With rev-vdW-DF2, we obtain for the formation of Mo(NH)F₃* and HF* from Mo(HF)(NH)F₃* on the Mo/N-terminated (001) facet of β-phase Mo₂N (remark: this method puts whole depositions too far uphill) a surface reaction energy ΔE, each adsorbate in its own cell of -0.11 eV. Calculations on the surface reaction B2_ads → 2 B_ads at the Ni/Si-terminated (111) surface of NiSi with rev-vdW-DF2 (remark: not checked against measurements) yield a surface reaction energy ΔE, each adsorbate in its own cell of -0.63 eV. Calculations on CCHCHO* + O* → CCHCO* + OH* on Ru(0001) with rev-vdW-DF2 (remark: not checked against measurements) yield a surface reaction energy ΔE, each adsorbate in its own cell of 0.54 eV. Calculations on the reaction [C4H9S]* + HfI4 → I* + [C4H9S]HfI3 at a full inhibitor layer of butanethiol (bound by BuSH + OH* → C4H9S* + H2O; 3.3 per nm²) on amorphous HfO2 with 6.7 OH per nm² (1.19 nm² cell) with HSE06-D3(BJ)//r2SCAN+rVV10 (remark: not checked against measurements; one patch of a glass that a learned potential made) yield an E(separated products) − E(separated reactants) of -0.09 eV. Calculations on the reaction F* + BuSH → SBu* + HF (BuSH = butanethiol) on a-SiO₂ with 4.1 F/nm² (slab cell with a surface area of 1.45 nm²) with optB88-vdW//r2SCAN+rVV10 (remark: not checked against measurements; one patch of a glass that a learned potential made; the slab has a lower form) yield a final-state energy with products adsorbed, relative to reactants at infinite separation of 0.10 eV, an E(separated products) − E(separated reactants) of 0.40 eV and an E_des of the gaseous product of 0.30 eV. Calculations on the reaction Ir(EtCp)(CO)2* + O* → Ir(CO)2* + cyclo[C(CH2CH3)(O)CHCHCHCH]* on Ir(111) with RPBE//rev-vdW-DF2 (remark: this method puts whole depositions too far uphill) yield a surface reaction energy ΔE, each adsorbate in its own cell of -0.29 eV. Calculations on the surface reaction RhCl(PF₃)₂(ads) + Al(CH₃)₂(ads) → Al(CH₃)₂Cl(ads) + Rh(PF₃)₂(ads) on Rh(111) with optB88-vdW//rev-vdW-DF2 (remark: this method puts whole depositions too far uphill) yield a surface reaction energy ΔE, each adsorbate in its own cell of 0.20 eV. With optB88-vdW//r2SCAN+rVV10, we obtain for the reaction MoOCl4 → MoOCl3* + Cl* at a full inhibitor layer of butanal (bound by butanal → C4H7O* + ½ H2; 5.6 per nm²), less one molecule per cell, on bare TiN(100) (1.78 nm² cell) (remark: not checked against measurements; other bonds change too) a final-state energy with products adsorbed, relative to reactants at infinite separation of -2.80 eV. Calculations on the etch step H(g) → H (on the site's own Si), with the surface's Ge-Si parted (the first reaction of H• near the Si-Ge dimer bond of (*Ge)2(*GeH)SiH) on Si0.5Ge0.5(100)-(2×1), with one H on each dimer atom (at a site where one Si atom starts bonded to H at 1.49, Ge at 2.38, Ge at 2.39, Ge at 2.44 Å, 1.22 nm² cell) with HSE06-D3(BJ)//r2SCAN+rVV10 with a CCSD(T) cluster correction (remark: not checked against measurements; one random arrangement of the alloy) yield an energy of reaction, separated reactants to product of -1.12 eV. With optB88-vdW//rev-vdW-DF2, we obtain for cyclo[C(CHCH₃)CHCHCHCH](ads) → CH₃CHC(CH)CHCHCH(ads) on the Si-terminated (111) surface of CoSi₂ (remark: not checked against measurements) a surface reaction energy ΔE, each adsorbate in its own cell of 0.19 eV. Calculations on the reaction HCl* → Cl* + H* on Si-terminated tetragonal MoSi2(112) precovered with 3.2 CH per nm² (lateral cell area: 1.24 nm²) with r2SCAN+rVV10//rev-vdW-DF2 (remark: not checked against measurements) yield a surface reaction energy ΔE, each adsorbate in its own cell of -2.32 eV. With rev-vdW-DF2, we obtain for dissociative splitting of H₂(ads) to 2 H(ads) over Si-terminated NiSi₂ (111) (remark: not checked against measurements) a surface reaction energy ΔE, each adsorbate in its own cell of -0.52 eV. Calculations on the reaction AlH(CH3)Br* → AlHBr* + CH3* on Al-terminated Al3Ti(110) with rev-vdW-DF2 (remark: this method puts whole depositions too far uphill) yield a surface reaction energy ΔE, each adsorbate in its own cell of 0.45 eV. Calculations on the reaction C2H5O* + H2 → EtOH + H* at a full inhibitor layer of ethanol (bound by EtOH → C2H5O* + ½ H2; 6.7 per nm²) on W(110) (clean surface) (slab cell with a surface area of 1.48 nm²) with rev-vdW-DF2//r2SCAN+rVV10 (remark: r2SCAN+rVV10 missed its lab check on layers' densities and losses) yield a final-state energy with products adsorbed, relative to reactants at infinite separation of 0.18 eV, an E(separated products) − E(separated reactants) of 0.49 eV, a reaction energy from the separated reactants to the separated products, with the surface annealed of 0.37 eV and an E_des of the gaseous product of 0.32 eV. With r2SCAN+rVV10//rev-vdW-DF2, we obtain for CH₂OH* → CHOH* + H* on the Sc/Si-terminated ScSi(010) surface (lattice constants c < a < b) (remark: not checked against measurements) a surface reaction energy ΔE, each adsorbate in its own cell of 0.76 eV. Calculations on the reaction MoH2(Cp)* → MoH2* + (Cp)* on Mo(111) with rev-vdW-DF2 (remark: this method puts whole depositions too far uphill) yield a surface reaction energy ΔE, each adsorbate in its own cell of 0.04 eV.